DFT results

* zinc(II) oxide (ZnO), N–Cu complex (N_O–Cu_Zn), charge 0, spin 1, about C1 symmetry, nucleus: Cu with 1 N at 1.82 Å and 3 O at 1.98 to 2.02 Å, part of the defect and with the most spin: r2SCAN on HSE06 geometries (remark: transition-metal guests' couplings missed their lab check; the orbital term is left out, and may be large) ⁶³Cu anisotropic HFCC T with A∥ = A_iso + 2T 112 MHz